DFT results

Calculations on O5 Sc2 Sr2 in No. 123 with DFT (PBEsol) yield a lowest optical phonon frequency at Γ (imaginary shown as negative) of -46.44 cm^-1, an orientationally averaged electronic relative permittivity ε<sub>r</sub>,∞ of 4.323, a direction-averaged n(0) of 2.079 and a double refraction (n<sub>e</sub> − n<sub>o</sub>) of -0.052.
With DFT (PBEsol), we obtain for La2HfSn2 in Immm a lowest optical phonon frequency at Γ (imaginary shown as negative) of 64.31 cm^-1.
Calculations on Mg6 O8 Sn1 in No. 225 with DFT (PBEsol) yield a lowest optical phonon frequency at Γ (imaginary shown as negative) of 176.2 cm^-1, an orientationally averaged electronic relative permittivity ε<sub>r</sub>,∞ of 3.269, a direction-averaged n(0) of 1.808 and a double refraction (n<sub>e</sub> − n<sub>o</sub>) of 0.000.
With HSE06 hybrid DFT, we obtain for a 2D sheet of Mo1 S3 Se1 W1 (-2% uniaxial strain in its plane, at right angles to a shortest lattice vector) a lowest optical phonon frequency at Γ (imaginary shown as negative) of 133.9 cm^-1.